Simulation summary

MnTiO3 (R3c)
functional: r2SCAN
magnetic moment: 0.00 μB/atom

LiCuMn3Se4 (P-43m)
functional: HSE06
magnetic moment: 0.00 μB/atom

Al$_{2}$Mn$_{2}$O$_{7}$ (P2/m)
functional: r2SCAN
remark: the magnetic order is undecided
magnetic moment: 0.14 μB/atom

FeCsO$_{2}$ (Pnma)
functional: r2SCAN+U
magnetic moment: 0.00 μB/atom

CdSiAsP (I212121)
functional: HSE06
magnetic moment: 0.00 μB/atom

Zn$_{2}$OTe (Pna2$_{1}$)
functional: r2SCAN+rVV10
magnetic moment: 0.00 μB/atom

Zr$_{3}$InF$_{13}$ (P$\bar{3}$m1)
functional: r2SCAN+rVV10
magnetic moment: 0.00 μB/atom

CoW$_{6}$Ti$_{3}$ (P4/mmm)
functional: r2SCAN
remark: the magnetic order is undecided
magnetic moment: 0.05 μB/atom

SnCuP (P6$_{3}$/mmc)
functional: r2SCAN+rVV10
magnetic moment: 0.00 μB/atom

tetragonal MnFe₆H (I4/mmm)
functional: r2SCAN
magnetic moment: 2.38 μB/atom

Sn$_{2}$Y (Cmcm)
functional: r2SCAN
magnetic moment: 0.00 μB/atom

InAg$_{2}$As (Pmm2)
functional: r2SCAN+rVV10
magnetic moment: 0.00 μB/atom

Cu$_{4}$Nb (C2/m)
functional: r2SCAN
magnetic moment: 0.00 μB/atom

Mg$_{3}$Si$_{4}$B$_{6}$F$_{40}$ (P$\bar{3}$)
functional: r2SCAN
magnetic moment: 0.00 μB/atom

Pd$_{2}$S (Imma)
functional: r2SCAN+rVV10
magnetic moment: 0.00 μB/atom

V2AsSe (P-6m2)
functional: r2SCAN
magnetic moment: 0.00 μB/atom

V$_{2}$TiO$_{4}$ (P$\bar{3}$m1)
functional: r2SCAN+U
remark: the magnetic order is undecided
magnetic moment: 0.00 μB/atom

Ca3Co5AlSi6 (Imm2)
functional: r2SCAN
magnetic moment: 0.00 μB/atom

ZnCuMnP$_{2}$ (Pmmn)
functional: r2SCAN+rVV10
magnetic moment: 0.00 μB/atom

In$_{2}$CoTe$_{4}$ (P$\bar{3}$m1)
functional: r2SCAN+rVV10
remark: the magnetic order is undecided
magnetic moment: 0.14 μB/atom

Y$_{2}$La$_{3}$Si$_{5}$ (Amm2)
functional: r2SCAN
remark: the magnetic order is undecided
magnetic moment: 0.02 μB/atom

MnCu$_{5}$O$_{4}$ (Immm)
functional: r2SCAN+U
magnetic moment: 0.40 μB/atom

Sr$_{2}$RbAsI$_{2}$ (P3)
functional: r2SCAN
magnetic moment: 0.00 μB/atom

TaGaCoS$_{5}$ (C2/m)
functional: r2SCAN+rVV10
magnetic moment: 0.00 μB/atom